First-principles data

Formula  Space group  Method  Result  experiment
Cd2AuPuO6  C2/m  r2SCAN meta-GGA  Pu magnetic moment 2.59 μB  -
FeNi$_3$  Cmmm  r2SCAN meta-GGA  Fe magnetic moment 3.05 μB  FeNi3 (phase not stated): ordered moment 2.91 μB (for Fe)
SrNpF$_6$  Fm-3m  r2SCAN+U  Np magnetic moment 2.58 μB  -
MgMnBr$_6$  P-31m  r2SCAN+U+rVV10  Mn magnetic moment 3.56 μB; Br magnetic moment -0.09 μB  -
CuY2B2  No. 65  r2SCAN meta-GGA  Y magnetic moment 0.07 μB  -
ScCoGe  P-62m  r2SCAN meta-GGA  Sc magnetic moment -0.03 μB  -
Li$_2$EuGeO$_4$  I-42m  r2SCAN meta-GGA  Eu magnetic moment 6.74 μB  -
InWO$_4$  Cmmm  r2SCAN+U  W magnetic moment 0.45 μB  -
Tl$_3$CuBr$_9$  Cc  r2SCAN+U+rVV10  Cu magnetic moment 0.46 μB  -
Na$_2$CeNp$_2$S$_6$  C2/m  r2SCAN+rVV10  Ce magnetic moment 0.64 μB; Np magnetic moment 3.44 μB  -
VMnB2  Amm2  r2SCAN meta-GGA  V magnetic moment -0.24 μB; Mn magnetic moment 2.40 μB  -
K$_2$PaF$_6$  P4$_2$/mnm  r2SCAN meta-GGA  Pa magnetic moment 0.79 μB  -
Bi$_2$MgVO$_6$  P2$_1$/c  r2SCAN+U  V magnetic moment 0.81 μB  -
Y$_4$GaBi  C2/c  r2SCAN meta-GGA  Ga magnetic moment -0.06 μB; Bi magnetic moment -0.05 μB  -
Fe5Ge  Cmmm  r2SCAN meta-GGA  Ge magnetic moment -0.11 μB  -
MnPd6In  P4/mmm  r2SCAN meta-GGA  Mn magnetic moment 4.14 μB  -
KBeVTe$_3$  P2$_1$/m  r2SCAN+rVV10  V magnetic moment 2.08 μB  -
Ti$_3$Co$_2$Au$_3$  P-62m  r2SCAN meta-GGA  Ti magnetic moment 0.39 μB; Co magnetic moment -0.87 μB  -
KCaCo$_2$Cl$_8$  P-1  r2SCAN+U+rVV10  Co magnetic moment 2.68 μB  -
GdNiB5O10  P21/c  r2SCAN+U  Gd magnetic moment 6.86 μB; Ni magnetic moment -1.72 μB  -
RbKNpBr$_6$  P-31c  r2SCAN+rVV10  Np magnetic moment 2.97 μB  -
VMnNiPt  Pmmm  r2SCAN meta-GGA  V magnetic moment -1.84 μB; Mn magnetic moment 3.44 μB; Ni magnetic moment 0.40 μB; Pt magnetic moment 0.12 μB  -
C$_{12}$H$_{12}$Br$_2$Cl$_2$CuN$_2$  P-1  r2SCAN+rVV10  N magnetic moment 0.05 μB; Cu magnetic moment 0.54 μB; Br magnetic moment 0.10 μB  -
CeBiSe$_2$F$_2$  R-3m  r2SCAN meta-GGA  Ce magnetic moment 0.97 μB  -
NiPd$_4$Pt  C2/m  r2SCAN meta-GGA  Ni magnetic moment 1.27 μB; Pt magnetic moment 0.35 μB  -
MoPd$_6$Pt  Amm2  r2SCAN meta-GGA  Mo magnetic moment 0.26 μB  -
Ca$_2$PtGa  P2$_1$/m  r2SCAN meta-GGA  Pt magnetic moment 0.05 μB; Ga magnetic moment 0.03 μB  -
La$_3$YBi$_3$  P2$_1$3  r2SCAN+rVV10  Y magnetic moment 0.32 μB; Bi magnetic moment -0.03 μB  -
KEu(SO$_4$)F  P-1  r2SCAN meta-GGA  Eu magnetic moment 6.71 μB  -
LiSnRuO$_4$  Imma  r2SCAN meta-GGA  Ru magnetic moment 0.17 μB  -
LiSrRuF$_6$  P312  r2SCAN meta-GGA  Ru magnetic moment 0.66 μB  -
Na$_2$CaVO(PO$_4$)$_2$  Pnma  r2SCAN+U  V magnetic moment 0.73 μB  -